GaAl6Sb3As4 (C2/m)
functional: rSCAN
remark: doubtful: it includes the strain energy of another functional's geometry
energy of formation: -0.11 eV per atom

NaBGeO4 (I-4)
functional: MACE-MPA-0+D3(BJ) (machine-learned potential)
shear modulus (Hill average): 45.84 GPa
Young's modulus (Hill average): 117.4 GPa
elastic constant C11: 168.3 GPa
elastic constant C12: 47.27 GPa
elastic constant C13: 61.58 GPa
elastic constant C33: 129.3 GPa

CdZnO2 (I41/amd)
functional: r²SCAN
calculated band gap: 0.45 eV

CsRbTeF6 (P3), (0001)-plane biaxial strain: +1%
functional: r²SCAN
calculated smallest direct gap: 5.328 eV

Ti3TaZn2 (P-3m1)
functional: PBEsol
remark: doubtful
resistivity from phonons at 300 K (in the basal plane): 96.07 μΩ cm
resistivity from phonons at 300 K (along c): 82.27 μΩ cm
electron-phonon coupling constant λ: 0.769
electrons' mean free path at 300 K: 1.491 nm

CsAu3S2 (P-3m1)
functional: HSE06
calculated smallest direct gap: 3.414 eV

ZrTa3Si3GeTe4 (Cm)
functional: HSE06+D3(BJ)
density of states within about 0.4 eV of the Fermi level: 0.316 states/eV per atom
energy of mixing from ZrTa3Si4Te4 and ZrTa3Ge4Te4 in the I4mm structure: 1.304 meV/atom

MgZn2O3 (I4/mmm), (001)-plane biaxial strain: -1.6%
functional: MS-B86bl
volume: 9.8 Å³ per atom